According to r2SCAN+rVV10 on rescaled rev-vdW-DF2 geometries, subsurface oxygen occupying an interstitial position in Si-terminated IrSi(011) (in the b < a < c setting, the most weakly bound of 8 O adatoms per cell (10.2 nm⁻²), in its most stable site up to 2.15 Å beneath the surface, the others remaining adsorbed) (remark: the same calculation in rev-vdW-DF2 missed its lab check on pure metals; the layer reconstructs the surface, and other reconstructions may be lower; a whole plane shifted sideways, so it may depend on the slab's size) has an energy referenced to oxygen adsorbed on the surface of 1.23 eV.